First-principles data

GeBi3SbTe7 (space group P3m1) was studied in DFT-r2SCAN, where its theoretical VBM–CBM gap equals 0.56 eV.